First-principles data

- Ga2PaRu in P21/m: r²SCAN Pa–Ru nearest-neighbor distance 2.51 Å, Ru–Ga nearest-neighbor distance 2.60 Å
- BaLi2O7Pu2 in I4/mmm: r²SCAN Pu–O nearest-neighbor distance 1.99 Å, Li–O nearest-neighbor distance 2.18 Å, Ba–O nearest-neighbor distance 2.93 Å
- Ca2FeSi2 in C2/m: r²SCAN Fe–Si nearest-neighbor distance 2.45 Å, Si–Si nearest-neighbor distance 2.49 Å, Ca–Si nearest-neighbor distance 2.95 Å
- Ba2LaIn2Sb4 in C2/m: r2SCAN+rVV10 In–Sb nearest-neighbor distance 2.84 Å, La–Sb nearest-neighbor distance 3.28 Å, Ba–Sb nearest-neighbor distance 3.64 Å
- Au2Pd in C2/m: r²SCAN Pd–Au nearest-neighbor distance 2.82 Å, Au–Au nearest-neighbor distance 2.84 Å
- AlCrCu in P4/nmm: r²SCAN Cr–Cr nearest-neighbor distance 2.47 Å, Cu–Al nearest-neighbor distance 2.52 Å
- Na3NdTe6Tm2 in C2/m: r2SCAN+rVV10 Tm–Te nearest-neighbor distance 3.05 Å, Na–Te nearest-neighbor distance 3.15 Å, Nd–Te nearest-neighbor distance 3.15 Å
- CoFe5 in P4/mmm: r²SCAN Fe–Co nearest-neighbor distance 2.45 Å, Fe–Fe nearest-neighbor distance 2.47 Å